Task: estimate the HSE result for Cu₂CdTiS₂Te₂ (space group Fmm2) (at p = 2 GPa).
Answer: calculated energy band gap 0.9 eV

Task: estimate the PET-MAD-S 1.6 (machine-learned potential) result for Ca₂AsH (space group P3̄m1) (remark: doubtful: the cell is unstable against strain in DFT).
Answer: single-crystal elastic constant C11 68.29 GPa, single-crystal elastic constant C12 10.62 GPa, single-crystal elastic constant C13 -0.89 GPa, single-crystal elastic constant C33 68.29 GPa and single-crystal elastic constant C44 -2.07 GPa